formula  symmetry  system  functional  remark  result
elementary step NH2* + O* → NH* + OH* on Mo(321)  -  -  harmonic transition-state theory on rev-vdW-DF2  this method missed its lab check on barriers  log10 of the forward rate constant in s⁻¹ (200 °C, per site at unit coverages) 2.5; log10 of the forward rate constant in s⁻¹ (300 °C, per site at unit coverages) 4.3; log10 of the forward rate constant in s⁻¹ (400 °C, per site at unit coverages) 5.5; log10 of the backward rate constant in s⁻¹ (300 °C, per site at unit coverages) 7.1
cyclo-C(CH2CH3)CH2CH2CH2CH_ads at the Ir(211) surface  -  -  detailed balance with unit sticking on r²SCAN+rVV10//rev-vdW-DF2  the same calculation in rev-vdW-DF2 missed its lab check on binding energies  log10 of the desorption rate constant in s⁻¹ (200 °C) -11.4; log10 of the desorption rate constant in s⁻¹ (300 °C) -6.3; log10 of the desorption rate constant in s⁻¹ (400 °C) -2.7
Si-terminated C49-TiSi2(021) slab (cell edges a < c < b) with adsorbed SiHCl  -  -  rev-vdW-DF2  -  net Bader charge on the adsorbate -0.05 e; work function change on adsorption (one adsorbate per 1.36 nm²) 0.04 eV; highest harmonic wavenumber of the adsorbate 2115 cm-1
polar orthorhombic (Pca21) Hf0.5Zr0.5O2 with Sc on 6.25% of the cation sites and compensating vacancies on 1.56% of the O sites  -  (111) film, εxx = εyy = +2%, single SQS cell (Hf15Zr15Sc2O63)  r²SCAN+rVV10  -  density 7.792 g/cm³; effective polar phonon frequency 282 cm-1
monoclinic ZrO2  -  V_Zr–V_O pair, charge -1, spin 1/2, on the O site with 3 Zr at a mean 2.09 Å, about C1 symmetry, nucleus: Zr with 7 O at 2.04 to 2.28 Å, 4.55 Å from the atom with the most spin  r²SCAN on HSE06 geometries  this charge is never the stable one; the isotropic part lacks core polarization; in a test radical the isotropic part was over 25% off the all-electron value  axial ⁹¹Zr hyperfine coupling b (A∥ = a + 2b) -0.40 MHz
otherwise adsorbate-free Si(111)-2×2 with adatoms  -  reaction Cl* + H* → HCl(g) (recombinative desorption) at an adatom and the nearest rest atom (Si-Cl and Ge-H), 1.54 nm² supercell  transition-state theory on RPBE//r²SCAN+rVV10  r2SCAN+rVV10 missed its lab check on barriers; the products lie above the transition state  log10 of the rate constant of crossing the barrier in s⁻¹ (400 °C) 0.5; log10 of the rate constant of crossing the barrier in s⁻¹ (600 °C) 3.5; log10 of the rate constant of crossing the barrier in s⁻¹ (800 °C) 5.4; log10 of the rate constant of crossing the barrier in s⁻¹ (1000 °C) 6.7
4H-SiC  P63mc  C_i–As_Si pair, 4H polytype, charge 0, spin 1/2, on the hexagonal site of Si, about Cs symmetry, nucleus: As with 4 C at 1.77 to 1.93 Å, part of the defect, 1.77 Å from the atom with the most spin  DD-PBE0 on HSE06 geometries  -  quadrupole coupling eQVzz/h of ⁷⁵As -102 MHz; net spin on the atom (in its Voronoi cell) 0.018 electrons
adsorbate-free bixbyite Y2O3(111)  -  etch step HBr(g) → Br (on 3 Y) + H (on 1 O) (HBr splitting its H-Br bond, starting over Y and O), cell area 1.94 nm²  r²SCAN+rVV10  charges from the smooth valence density  total Bader charge of the atoms that came from the gas (with the products adsorbed) -0.14 e
gaseous Ti(MeCp)Cl3  -  name: trichloro(methylcyclopentadienyl)titanium  r²SCAN-D4//ωB97X-D3(BJ)  not checked against measurements  vertical ionization energy 9.05 eV; adiabatic ionization energy 8.69 eV; vertical electron affinity 1.33 eV; adiabatic electron affinity 1.83 eV; anion vertical detachment energy 2.07 eV
SiH2(NEt2)2 adsorbed on β-Si3N4(0001) with 6.0 NH2 and 6.0 NH per nm²  -  molecularly adsorbed at 0.67 per nm²  r²SCAN+rVV10  -  deformation energy of the surface 0.02 eV; deformation energy of the adsorbate 0.05 eV; interaction energy of the deformed adsorbate and surface -0.80 eV; nonlocal dispersion term of the adsorption energy -0.52 eV
polar orthorhombic (Pca21) HfO2 with Sc on 12.5% of the cation sites and Nb on 12.5% of the cation sites  -  mechanically free, single Hf24Sc4Nb4O64 SQS, monodomain, long axis as 1, polarization as 3, sign of P taken from the fluorite reference  HSE06  not checked against measurements  piezoelectric constant d33 -1.6 pm/V; piezoelectric constant d31 -7.2 pm/V; piezoelectric constant d32 -1.8 pm/V; piezoelectric constant d15 -5.8 pm/V; piezoelectric constant d24 6.2 pm/V; piezoelectric constant d33,f of a clamped film (along c) -3.63 pm/V
Rh in place of one Ni atom 4.2 Å below the Al/Ni-terminated NiAl(110) surface  -  -  r²SCAN+rVV10 on rescaled rev-vdW-DF2 geometries  the same calculation in rev-vdW-DF2 missed its lab check on pure metals  substitution energy (Rh taken from solid Rh, Ni returned to ferromagnetic solid Ni) -0.70 eV
aqueous conversion of [Ru(C2H7O7P2)(H2O)5]²⁺ (octahedral, doublet, ligand bound by 1 phosphoryl O, protonated at alcohol O and phosphoryl O ×3) to [Ru(C2H7O7P2)(H2O)4]²⁺ (octahedral, doublet, ligand bound by 1 alcohol OH and 1 phosphoryl O, protonated at coordinated alcohol O and phosphoryl O ×3)  -  balanced by liquid water; ligand, in any protonation state: 1-hydroxyethane-1,1-diphosphonate  LC-ωPBE-D3(BJ)/SMD//B3LYP-D4 with no outer waters  not checked against measurements  standard Gibbs energy change at 25 °C 6.9 kJ/mol
amorphous indium gallium oxide with an atomic In:Ga ratio of 1:2  -  In atom (neighbours O at 2.08, 2.09, 2.21, 2.27, 2.27 and 2.41 Å; nearest metal Ga at 3.09 Å; 4.67 Å from the defect) at an O vacancy (charge +1; the missing O was bonded to 1 In and 2 Ga; nearest metals In at 2.1 Å, Ga at 2.3 Å, Ga at 2.4 Å, In at 3.1 Å and Ga at 3.5 Å)  HSE06 on r²SCAN geometries  not checked against measurements; a learned potential made the glass; this method's Ga and In couplings were 30 to 70% too small in two measured radicals; the isotropic part lacks core polarization; this form is never the stable one in HSE06  isotropic ¹¹⁵In hyperfine coupling 78.8 MHz; principal ¹¹⁵In hyperfine value (smallest in size) 77.4 MHz; principal ¹¹⁵In hyperfine value (middle in size) 77.9 MHz; principal ¹¹⁵In hyperfine value (largest in size) 81.1 MHz
a single Si adatom on Ag(111)  -  -  RPBE  not checked against measurements  adsorption energy from the free atom (negative if bound) -2.711 eV
ZnO (P63mc) with Mo on 6.25% of the Zn sites (2.6×10²¹ cm⁻³)  -  periodic array of neutral dopants, at the undoped r2SCAN lattice, no spin-orbit coupling  LAK on r²SCAN geometries  not checked against measurements  shift of the valence band edge on doping (aligned at the host's cores) -0.040 eV; spectral weight kept by the valence band edge 71 %; share of the valence band edge on Mo 0.3 %; spin splitting of the valence band edge (minority minus majority) 0.011 eV; shift of the conduction band edge on doping (aligned at the host's cores) -0.014 eV; spectral weight kept by the conduction band edge 96 %